Simulation summary

MnPdTe₄, (010) thin film, ~8 Å slab cut parallel to the {11-20} planes of the hexagonal parent structure by DFT (PBEsol) (remark: doubtful) => DOS within ~0.2 eV of E_F 0.567 states/eV per atom, spin polarization ratio near the Fermi energy 1.45 %
rhombohedral FePt₂Au (R3̄m) by DFT (r2SCAN) => DOS within ~0.2 eV of E_F 0.590 states/eV per atom, Fermi velocity averaged over the Fermi surface 6.216 10⁵ m/s, spin polarization ratio near the Fermi energy -39.45 %, maximum spin magnetic moment on a single atom 3.294 μ_B
Ta2MoPd (P4/mmm) by DFT (r2SCAN) => DOS within ~0.2 eV of E_F 0.790 states/eV per atom, Fermi velocity averaged over the Fermi surface 4.373 10⁵ m/s
MgZn2-type CaCd₂, (101̄0) face, 10.3 Å thick layer by r2SCAN+SOC => DOS within ~0.2 eV of E_F 0.591 states/eV per atom
orthorhombic BaRh₂In₅ (Immm), (010) face, 7.8 Å thick layer by DFT (r2SCAN) => DOS within ~0.2 eV of E_F 0.565 states/eV per atom
rhombohedral BaPdCuGa (R3m), (112̄0) face, 4.4 Å thick layer by DFT (PBEsol) => DOS within ~0.2 eV of E_F 0.326 states/eV per atom
tetragonal Y₃CBi (P4/mbm), (100) face, 10.3 Å thick layer by DFT (r2SCAN) => DOS within ~0.2 eV of E_F 0.757 states/eV per atom
UCu2As2 (P-3m1), (11-20) surface, 8.0 Å film by rVV10 => DOS within ~0.2 eV of E_F 0.725 states/eV per atom, spin polarization ratio near the Fermi energy 95.34 %, maximum spin magnetic moment on a single atom 2.125 μ_B
cubic ZrRhZnIn (F4̄3m), (110) face, 4.6 Å thick layer by DFT (r2SCAN) => DOS within ~0.2 eV of E_F 0.840 states/eV per atom
rhombohedral Ga₄N₃P (R3m) by hybrid DFT (HSE06) => DOS within ~0.2 eV of E_F 0.041 states/eV per atom
hexagonal Sc₃NiAl₃Si₂ (P6̄2m), (101̄0) face, 17.0 Å thick layer by vdW-DF2 => DOS within ~0.2 eV of E_F 0.443 states/eV per atom
rhombohedral TiMoC (R3m), (112̄0) face, 6.0 Å thick layer by DFT (PBEsol) => DOS within ~0.2 eV of E_F 0.938 states/eV per atom
tetragonal Ba₄SrZn₅ (P4/mmm) by hybrid DFT (HSE06) => DOS within ~0.2 eV of E_F 0.696 states/eV per atom
tetragonal Ru₂CoNiAl₄ (I4/mmm) by HISS => DOS within ~0.2 eV of E_F 0.266 states/eV per atom
hexagonal Ca₃ZnAl₃Ge₂ (P6̄2m), (101̄0) face, 6.0 Å thick layer by hybrid DFT (HSE06) => DOS within ~0.2 eV of E_F 0.632 states/eV per atom
NbRuCo, (112̄0) thin film, approximately 8 Å thick, with Cu on the outermost Co sites by rev-vdW-DF2 => DOS within ~0.2 eV of E_F 0.866 states/eV per atom
BaZn2Si2 (I4/mmm), (100) surface, 8.9 Å film by PBEsol+D3 => DOS within ~0.2 eV of E_F 0.244 states/eV per atom
monoclinic LaRuSn (C2/m), (001) face, 19.9 Å thick layer by r2SCAN+SOC => DOS within ~0.2 eV of E_F 0.428 states/eV per atom
monoclinic PdGeBi (C2/m), (100) face, 17.5 Å thick layer by hybrid DFT (HSE06) => DOS within ~0.2 eV of E_F 0.316 states/eV per atom
rhombohedral Mn₃Co₃Si₂ (R3m), (112̄0) face, 3.9 Å thick layer by DFT (PBEsol) (remark: doubtful: the cells may be in different spin or electronic states, so their differences needn't come from the stated change) => DOS within ~0.2 eV of E_F 0.707 states/eV per atom, spin polarization ratio near the Fermi energy 2.60 %, maximum spin magnetic moment on a single atom 3.577 μ_B
rhombohedral BaPd₂Ga (R3̄m), (112̄0) face, 8.8 Å thick layer by hybrid DFT (HSE06) (remark: doubtful) => DOS within ~0.2 eV of E_F 0.481 states/eV per atom
Fe2Pd8Sb (C2/m), (100) surface, 20.0 Å film by hybrid DFT (HSE06) => DOS within ~0.2 eV of E_F 0.348 states/eV per atom, spin polarization ratio near the Fermi energy -26.54 %, maximum spin magnetic moment on a single atom 3.765 μ_B
hexagonal Ta₄SnC₂As (P6̄m2), (112̄0) face, 8.1 Å thick layer by DFT (r2SCAN) (remark: doubtful) => DOS within ~0.2 eV of E_F 0.474 states/eV per atom
tetragonal TaNbC₂ (I4₁/amd), (001) face, 6.7 Å thick layer by vdW-DF => DOS within ~0.2 eV of E_F 0.375 states/eV per atom